At the r2SCAN meta-GGA level, FePdAu in I4mm shows a resistivity × MFP, worst axis of 11.0 ×10⁻¹⁶ Ω m² and a charge-current spin polarization P_j of 54 %.
At the r2SCAN meta-GGA level, Fe5Rh2Pt in I4/mmm shows a net magnetic moment μ of 2.3 μB per atom.
According to r2SCAN meta-GGA, DyNiGa in Pnma has an Im ε_inter at ħω = 3 eV of 12 and an Im ε_inter at ħω = 5 eV of 7.2.
At the r2SCAN meta-GGA level, NbPtGe in P-62m shows a V/N of 16 A^3/atom.
At the r2SCAN meta-GGA level, Rb4PuO5 in I4 shows a m_h* (∥ c) of 9.7 m_0.
According to r2SCAN meta-GGA, MoNiPt2 in Pmmm has a 450 nm reflectance of 70 %, a 550 nm reflectance of 69 %, a 633 nm reflectance of 66 % and a 650 nm reflectance of 66 %.
According to r2SCAN+U+rVV10 shifted to the HSE06 gap, NaTlCoCl4 in P21/m has a refractive index extrapolated to infinite wavelength of 1.81, an optical permittivity ε_opt of 3.26, an index of refraction n for 589 nm light of 1.84, a static electronic birefringence of 0.056, a Δn at 589 nm of 0.063 and an Abbe number (ν_d) of 30.
According to r2SCAN+rVV10, Pb(HF)2(AsF6)2 in P-1 has an electron band mass of 1.90 m_0.
According to r2SCAN meta-GGA, Ni2AuZn3 in P4/mmm has a width of the hyperbolic frequency range of 0.00 eV and an average imaginary part of the interband relative permittivity (800–2500 nm) of 28.
At the r2SCAN meta-GGA level, Sr2Ir4SnAs3 in P-4m2 shows a n(Ir 5d) per atom summed over filled states of 8.1, a band center ε_5d − E_F of occupied Ir states of -3.01 eV, a n(Sn 5s) per atom summed over filled states of 1.4, a band center ε_5s − E_F of occupied Sn states of -8.24 eV, a n(Sn 5p) per atom summed over filled states of 2.7 and a band center ε_5p − E_F of occupied Sn states of -3.96 eV.
According to r2SCAN meta-GGA, ScPd2AgGa2 in P-3m1 has a zz component of the Sc electric-field-gradient tensor in its principal axis system of -1.86 ×10²¹ V/m², a quadrupole asymmetry parameter for scandium of 0.00, an unsigned quadrupole coupling constant (QCC) of Sc of 9.88 MHz, a highest Sc NQR frequency of 2.12 MHz, a zz component of the Pd electric-field-gradient tensor in its principal axis system of 5.29 ×10²¹ V/m² and a quadrupole asymmetry parameter for palladium of 0.00.
At the r2SCAN+rVV10 shifted to the HSE06 gap level, TlPbBr2Cl in Cmcm shows an absorption threshold for vertical transitions at α = 1 μm⁻¹ of 3.58 eV, a calculated offset of the absorption onset above the band gap of 0.16 eV, an absorption threshold for vertical transitions at α = 10 μm⁻¹ of 4.09 eV, a linear absorption coefficient (direct transitions, 589 nm) of 0.00 per μm and an ideal PCE at 0.5 μm absorber thickness (direct transitions only) of 0.9 %.